Computed values

PdSO4 (P42/m); r2SCAN meta-GGA; formation energy -1.07 eV per atom
W₆VNb (Cmmm); r2SCAN meta-GGA; absorptive part of the interband relative permittivity at 3 eV 20; absorptive part of the interband relative permittivity at 5 eV 23
SrTlIO₆ (P3̄1c); r2SCAN meta-GGA; distance to the convex hull 0.0 meV/atom; cohesive energy of the solid 3.67 eV per atom; ρ 6.22 g/cm^3; E_form (SOC) -1.186 eV per atom
TiCdKCl₆ (C2/c); r²SCAN+U+rVV10; θ_CW -0.81 K
GaRhNi₂ (P4/mmm); r2SCAN meta-GGA; mean Bader charge on nickel atoms -0.01 e; mean Bader charge on rhodium atoms -0.54 e; mean Bader charge on gallium atoms 0.56 e
Fe₅TmP₃ (Pnma); r2SCAN meta-GGA; largest local spin moment inside an atomic sphere, neglecting 4f moments 2.89 μ_B; mean spin splitting ⟨ΔE_s⟩ of the filled bands (topmost 1 eV) 0.023 eV; mean spin splitting ⟨ΔE_s⟩ of the empty bands (lowest 1 eV) 0.015 eV; max. current spin polarization P_max 9 %; stabilization energy of the best altermagnetic state over the best competing magnetic state 26 meV per magnetic atom
SrCo2Ga9 (P6/mmm); r2SCAN meta-GGA; principal component of the electric field gradient at the strontium site -1.15 ×10²¹ V/m²; strontium electric field gradient (EFG) asymmetry parameter 0.00; unsigned quadrupole coupling constant (QCC) of Sr 8.47 MHz; Sr NQR frequency ν_NQR (highest line) 1.41 MHz; principal component of the electric field gradient at the cobalt site -1.94 ×10²¹ V/m²; cobalt electric field gradient (EFG) asymmetry parameter 0.00
Ag₂TbGdS₄ (Cmm2); HSE06 hybrid DFT (remark: 4f levels left out); computed band-gap energy 2.23 eV
SrRh4In2Ge4 (I-42m); r2SCAN meta-GGA; ρλ product along the least favorable axis 127 ×10⁻¹⁶ Ω m²
U₃MnK₂O₁₁ (R3̄c); r²SCAN+U; distance to the convex hull 0.0 meV/atom; ρ 6.82 g/cm^3
MgScY (Cmcm); r2SCAN meta-GGA; net magnetization 0.37 μB/atom
Na3Ce2YS6 (C2/m); HSE06 hybrid DFT; computed band-gap energy 2.89 eV
Y₅Ca₃S₈ (R3̄m); r2SCAN meta-GGA; perceptual lightness L* 72; a* 14; CIELAB b* 79; C* value in CIELAB color space 81
Lu3HgN (Pm-3m); r2SCAN meta-GGA; formation energy -1.10 eV per atom
TiCs₂Se₃ (Cmcm); r²SCAN+rVV10; distance to the convex hull 0.0 meV/atom; cohesive energy of the solid 3.95 eV per atom; ρ 4.44 g/cm^3
Sc4AgS2 (Cmcm); r2SCAN meta-GGA; free-carrier plasma energy without interband screening 2.32 eV; minimum Drude plasma frequency over polarization directions 1.64 eV; lowest plasmon frequency 12.78 eV; plasmonic figure of merit −ε′/ε″ at 633 nm 0.12; solar absorptance α_s (opaque) 49 %; luminous transmittance of a 10 nm thick film 43 %
CdK₂CsBr₅ (I4/mcm); r²SCAN+rVV10 shifted to the HSE06 gap; threshold energy for direct absorption of 1 per micrometer 4.23 eV; computed optical absorption onset relative to E_g 0.20 eV; threshold energy for direct absorption of 10 per micrometer 5.00 eV; direct absorption coefficient at 589 nm 0.00 per μm; limiting efficiency of a 0.5-micrometre-thick solar cell based on the direct absorption spectrum 0.0 %
CaAlF5 (P21/c); r2SCAN meta-GGA; average atomic basin volume of calcium from Bader analysis 11.6 Å^3; average atomic basin volume of aluminum from Bader analysis 3.0 Å^3; average atomic basin volume of fluorine from Bader analysis 15.1 Å^3
Mn₂Sb₃O₆Cl (P2/c); r²SCAN+U+rVV10; distance to the convex hull 0.0 meV/atom; ρ 5.04 g/cm^3; E_form (SOC) -1.663 eV per atom
YScSn2 (Pmc21); r2SCAN meta-GGA; modulus of rigidity (G) 40.3 GPa; tensile modulus 102 GPa; Poisson coefficient 0.26; ρ 5.99 g/cm^3; bulk modulus (K) 72.0 GPa; elastic anisotropy (universal index) 0.51
PuNa₂RbF₆ (R3); r²SCAN+U; saturation magnetic polarisation J_s 0.35 T
TbRbGeBr₆ (P312); r²SCAN+rVV10; electron mass m* in the basal (ab) plane 1.4 mₑ; m_e* along c 1.6 mₑ
La₅Li₅Si₄N₁₂ (P4̄b2); r²SCAN shifted to the HSE06 gap; RI at 589 nm (polarization ⊥ c) 2.41; refractive index for 589 nm light polarised parallel to the c-axis 2.38
PdRh₃V₂ (Cmmm); r2SCAN meta-GGA; formation energy -0.36 eV per atom